Computed values

* F-43m ZnS(110) on Cmc21 Rb2Se3(010), fit 2: r2SCAN+rVV10 work of separation per unit area 0.380 J/m², d_min (film–substrate) 2.52 angstrom, dipole-induced potential shift at the interface 2.33 eV
* TiNiSn(110) on top of CuInSe2(110): r2SCAN+rVV10 work of separation per unit area 2.21 J/m², d_min (film–substrate) 2.32 angstrom, dipole-induced potential shift at the interface -0.182 eV
* Fe3Si(110)/cubic LaAlO3(110) stack: r2SCAN+rVV10 with HSE06 band edges (remark: this method failed a lab check: a barrier's change between two metals on one substrate) Schottky barrier height for electrons 0.883 eV, Schottky barrier height for holes 3.99 eV
* Fm-3m YN(100) on Fm-3m LiI(100): r2SCAN+rVV10 with HSE06 band edges valence band offset E_v(YN) − E_v(LiI) 2.48 eV, conduction band offset E_c(YN) − E_c(LiI) -1.42 eV
* Y deposited on a-ZrO2: r2SCAN (remark: a learned potential made the glass) vacuum work function of the separated metal slab 3.14 eV
* MgSiN2(010) on top of ferroelectric orthorhombic ZrO2(110), lattice match 3: r2SCAN+rVV10 work of separation per unit area 2.31 J/m², d_min (film–substrate) 1.66 angstrom, dipole-induced potential shift at the interface 0.755 eV
* BiGaO3(001) with a Ca3Ti2O7(100) overlayer: r2SCAN+rVV10 with HSE06 band edges valence band offset E_v(Ca3Ti2O7) − E_v(BiGaO3) -1.27 eV, conduction band offset E_c(Ca3Ti2O7) − E_c(BiGaO3) -0.175 eV
* Sc2C(01-11) on top of NdNbO4(110): r2SCAN+rVV10 (remark: this method failed a lab check: work of separation) work of separation per unit area 1.49 J/m²
* film of a-HfTiO4 on GaN: r2SCAN (remark: a learned potential made the glass) ρ (insulator) 6.18 g/cm3, high-frequency dielectric constant of the insulator 4.40
* PbSe(111) with a hexagonal Si3N4(10-10) overlayer: r2SCAN+rVV10 with HSE06 band edges valence band offset E_v(Si3N4) − E_v(PbSe) -1.22 eV, conduction band offset E_c(Si3N4) − E_c(PbSe) 4.26 eV
* SrN6(001) with a KBr(100) overlayer: r2SCAN+rVV10 with HSE06 band edges valence band offset E_v(KBr) − E_v(SrN6) 0.693 eV, conduction band offset E_c(KBr) − E_c(SrN6) 1.29 eV
* SnO on HfS3: HSE06 with r2SCAN's spin-orbit shift calculated E_g(HfS3) 1.94 eV, calculated E_g(SnO) 3.96 eV
* GaAs(110) with a Na3OCl(110) overlayer: r2SCAN+rVV10 with HSE06 band edges valence band offset E_v(Na3OCl) − E_v(GaAs) -1.03 eV, conduction band offset E_c(Na3OCl) − E_c(GaAs) 1.33 eV
* Na(110) on top of NiGe(101), lattice match 4: r2SCAN+rVV10 work of separation per unit area 1.50 J/m², d_min (film–substrate) 2.81 angstrom, interfacial contact potential -2.04 eV
* Ca3WO6(001) with a cubic CuI(110) overlayer: r2SCAN+rVV10 with HSE06 band edges valence band offset E_v(CuI) − E_v(Ca3WO6) 2.28 eV, conduction band offset E_c(CuI) − E_c(Ca3WO6) 0.213 eV
* 4H SiC(0001)B on top of InS(101), lattice match 2: r2SCAN+rVV10 d_min (film–substrate) 1.84 angstrom
* SrTiN2(001) on top of SrTiO3(100): r2SCAN+rVV10 work of separation per unit area 3.22 J/m², d_min (film–substrate) 2.04 angstrom, dipole-induced potential shift at the interface -2.62 eV
* VTc(100) on top of Cu(111), lattice match 2: r2SCAN+rVV10 work of separation per unit area 3.60 J/m², d_min (film–substrate) 2.50 angstrom, interfacial contact potential -0.992 eV
* I-42d CuAlTe2(001) on R-3m NiBr2(0001): r2SCAN+rVV10 work of separation per unit area 0.123 J/m², d_min (film–substrate) 3.82 angstrom, dipole-induced potential shift at the interface -0.0208 eV
* Fm-3m Cu(111) on I41md TaP(103): r2SCAN+rVV10 work of separation per unit area 2.89 J/m², d_min (film–substrate) 2.22 angstrom, interfacial contact potential -0.0453 eV
* P-62m TaN(10-11) on R-3c NaNO3(10-11): r2SCAN+rVV10 d_min (film–substrate) 1.77 angstrom, dipole-induced potential shift at the interface -0.237 eV
* hexagonal MoTe2(0001) with a Sb2TeSe2(0001) overlayer: r2SCAN+rVV10 with HSE06 band edges valence band offset E_v(Sb2TeSe2) − E_v(MoTe2) 0.0789 eV, conduction band offset E_c(Sb2TeSe2) − E_c(MoTe2) -0.626 eV
* YMg(111) on top of B6O(0001): r2SCAN+rVV10 d_min (film–substrate) 2.28 angstrom, dipole-induced potential shift at the interface -1.61 eV
* CdS(10-10) with a HfSi overlayer: r2SCAN energy per unit interface area 0.0828 J/m²